Computed values

Task: estimate the r²SCAN+rVV10 result for an As dopant on a Po site (As(Po)) in Ba2CdO6Po (Fm-3m) (1 of 4 replaced).
Answer: total magnetic moment per cell 1 Bohr magnetons and highest spin moment of any atom 0.154 Bohr magnetons

Task: estimate the HSE06 result for CaCuIrLa (Amm2) (remark: doubtful: it includes the strain energy of another functional's geometry).
Answer: heat of formation -0.4 eV per atom

Q: What does HSE06 give for the (10-11) surface of Ba2SeH2 (P-3m1) (13.9 Å film)?
A: The theoretical energy gap is 2.7 eV.

Task: estimate the PET-MAD-S 1.6 (machine-learned potential) result for Pt substituting for Cu (site 2 of 2) in SrCu (P63/mmc) (1 in 16).
Answer: substitutional energy -1.9 eV

Q: What does r²SCAN give for a (10-10) film of NbTa2 (roughly 12 Å in thickness, corresponding to a {211} face of the cubic parent)?
A: The E_vac − EF is 3.9 eV.

Task: estimate the r²SCAN result for Pd substituting for Pt in PtAu3 (P-6m2) (1 in 9).
Answer: substitutional energy -0.2 eV

Q: What does PBEsol give for AgMg2Sc3 (P4/mmm)?
A: The DOS within ~0.4 eV of EF is 1.084 states/eV per atom, the Voigt–Reuss–Hill shear modulus is 30.88 GPa, the Hill-averaged Young's modulus is 79.07 GPa, the elastic modulus C11 is 86.03 GPa, the elastic modulus C12 is 52.63 GPa and the elastic modulus C13 is 50.06 GPa.

Q: What does rVV10 give for HfPt4S2Se8 (P-3m1)?
A: The DOS within ~0.4 eV of EF is 0.241 states/eV per atom.

Q: What does N12 give for Br substituting for Se in a sheet of ScSbSeTe2 (1 in 4)?
A: The E_vac − EF is 3.9 eV.

Q: What does PBEsol give for AgCuLa2 (Pmn2_1)?
A: The DOS within ~0.2 eV of EF is 0.839 states/eV per atom.

Q: What does LDA give for Ba2HfOS3 (Immm)?
A: The hole effective mass (harmonic mean over directions) is 0.575 m0.

Task: estimate the BLYP result for a neutral Ba interstitial in BaCaPd10 (Pmmm) (24-atom cell, from the pure elements) (remark: doubtful: it includes the strain energy of another functional's geometry).
Answer: defect formation energy 3.3 eV

Task: estimate the r²SCAN result for Ag4Al2Ga (Pm).
Answer: ρ 7.873 g/cm3, average nearest-neighbor distance 2.774 angstrom, cell parameter a 5.036 angstrom, lattice constant b 2.951 angstrom, lattice constant c 15.85 angstrom and β angle of the conventional unit cell 96.16 °

Task: estimate the PBEsol result for a neutral Mg-on-Ag antisite (Mg(Ag)) in AgCsMgS2 (Cmme) (relative to the pure elements, supercell of 30 atoms).
Answer: defect formation energy 0.4 eV

Q: What does PBEsol give for InGa3AlP5 (Imm2)?
A: The effective mass of electrons is 0.27 m0.

Task: estimate the PBEsol result for C3Ta2Zr (C2/c).
Answer: DOS within ~0.4 eV of EF 0.287 states/eV per atom

Task: estimate the BEEF-vdW result for the neutral In vacancy (V(In)) (site 1 of 3) in ordered In1.5Al1.5N2As (Cm) (36 atoms/cell).
Answer: DOS within ~0.4 eV of EF 0.155 states/eV per atom

Q: What does AM05 give for a Bi dopant on a Si site (Bi(Si)) in B2Rh5Sc2Si (P4/mbm) (1 of 4 replaced) (remark: doubtful: it includes the strain energy of another functional's geometry)?
A: The substitutional energy is 2.8 eV.

Task: estimate the PBEsol result for Hg substituting for Zn in YHfZn2 (P4/mmm) (1 in 16).
Answer: DOS within ~0.4 eV of EF 0.718 states/eV per atom

Task: estimate the LDA result for the (10-10) surface plane of Al2Cu3Ti (P6_3/mmc) (d_slab = 3.5 Å) (remark: doubtful: it includes the strain energy of another functional's geometry).
Answer: surface energy γ 2.1 J m⁻²

Q: What does PBEsol give for LaPdGaAl (R3m)?
A: The Debye temperature from elastic wave velocities is 296.2 K.

Task: estimate the rev-vdW-DF2 result for a Pb dopant on a Ta site (Pb(Ta)) in TaW (P4/nmm) (1 of 16 replaced).
Answer: DOS within ~0.4 eV of EF 0.702 states/eV per atom

Task: estimate the HISS result for the (110) surface plane of CuH2K (C2/m) (d_slab = 8.3 Å) (remark: doubtful: it includes the strain energy of another functional's geometry).
Answer: surface energy γ 0.4 J m⁻²

Task: estimate the MVS result for a (11-20) film of Zr3O (about 11 Å thick).
Answer: DOS within ~0.2 eV of EF 0.747 states/eV per atom

Task: estimate the PBEsol result for Cu2HgGeSe2Te2 (Fmm2).
Answer: Debye temperature from elastic wave velocities 205.2 K

Task: estimate the HSE06 result for Au3Bi5Sb (P31m).
Answer: DOS within ~0.2 eV of EF 0.409 states/eV per atom

Q: What does HSEsol give for CoPSrZn (P4/nmm)?
A: The DOS within ~0.2 eV of EF is 0.371 states/eV per atom, the spin polarization around the Fermi energy is 21.34 % and the highest spin moment of any atom is 0.649 Bohr magnetons.

Q: What does optB88-vdW give for the neutral In vacancy (V(In)) in Ag12In6Sn (R-3) (relative to the pure elements, supercell of 38 atoms) (remark: doubtful: it includes the strain energy of another functional's geometry)?
A: The defect formation energy is -0.2 eV.

Q: What does PET-MAD-S 1.6 (machine-learned potential) give for AsIRa2 (R-3m)?
A: The incompressibility is 20 GPa.

Q: What does HSE06 give for the (101) surface plane of Ir5MoV4 (P4/mmm) (d_slab = 8.1 Å)?
A: The E_vac − EF is 4.4 eV.

Task: estimate the HSE06 result for a Mg dopant on an Al site (Mg(Al)) in AlCoMn2 (F-43m) (1 of 8 replaced) (remark: doubtful: the moment doesn't fit the electron count, so bands are partly filled on this k-mesh).
Answer: theoretical E_LUMO − E_HOMO 0.000 eV, total magnetic moment per cell 63.75 Bohr magnetons and highest spin moment of any atom 3.747 Bohr magnetons

Task: estimate the PBEsol result for Ga2SSe2 (Cm).
Answer: effective mass of electrons 0.14 m0